Si-site vacancy near SiO2 on Si(001), model #2, in the silicon, 2.7 Å away from interface 1; DFT-HSE06 (remark: one site in one model; includes a wider rearrangement of the stack; this method missed its lab check); (+1/0) charge transition level above the Si VBM 0.08 eV; (0/-1) charge transition level above the Si VBM 0.64 eV
an N vacancy with added OH near the interface of Si3N4 on Si(001), 0.1 Å into the Si from interface 1; TASK (remark: one site in one model; a metastable level in HSE06; the passivant doesn't stay bonded at the defect; the same calculation in HSE06 missed its lab check); (+2/+1) charge transition level above the Si VBM 0.07 eV
an O vacancy with added N near the interface of Si4O5N2 on Si(001), 0.3 Å into the amorphous Si4O5N2 from interface 1; DFT-r2SCAN (remark: one site in one model; the same calculation in HSE06 missed its lab check); (0/-1) charge transition level above the Si VBM 0.00 eV
silicon vacancy with 2 added hydrogen atoms near the interface of HfO2 on silicon(001), 3.1 Å below the upper HfO2/Si(001) interface (interface 1), in the Si; DFT-r2SCAN (remark: one site in one model; a metastable level in HSE06; the passivant doesn't stay bonded at the defect; includes a wider rearrangement of the stack; its rebonding leaves an atom further out short of a bond; its depth differs with its charge; the same calculation in HSE06 missed its lab check); (+4/+3) charge transition level above the Si VBM 0.18 eV
O vacancy near the interface of HfO2/SiO2 on Si(001) (model 2), second SiO2/HfO2 interface (3), 0.1 Å into the amorphous SiO2, mixed site with 1 Hf and 1 Si bonds; DFT-HSE06 (remark: one site in one model; a nearby site is lower; a lower state of another sort isn't counted; includes a wider rearrangement of the stack; not converged with the cell's size; this method missed its lab check); (+2/0) charge transition level above the Si VBM 0.64 eV; (+2/0) charge transition level below the CBM of Si 0.49 eV; (+2/0) charge transition level above the VBM of amorphous HfO2 3.38 eV; energy from the +2/0 transition level up to the amorphous HfO2 CBM 2.17 eV; (+2/0) charge transition level above the VBM of amorphous SiO2 4.22 eV; energy from the +2/0 transition level up to the amorphous SiO2 CBM 3.25 eV
N vacancy near the Si2N2O-on-Si(001) interface after H addition to the defect, in the silicon, 0.2 Å away from interface 1; DFT-HSE06 (remark: one site in one model; one charge is only metastable; the defect moves or rebonds away from this site; includes a wider rearrangement of the stack; this method missed its lab check); (+1/0) charge transition level above the Si VBM -0.53 eV
Hf on Si's site near the interface of Hf0.5Zr0.5O2/SiO2 on Si(001), interface 2: first SiO2/Hf0.5Zr0.5O2 interface, depth in amorphous Hf0.5Zr0.5O2: 0.1 Å, nearest neighbors of site: 4 O; DFT-r2SCAN (remark: one site in one model; one charge is only metastable; not converged with the cell's size; the same calculation in HSE06 missed its lab check); (0/-1) charge transition level above the Si VBM 2.01 eV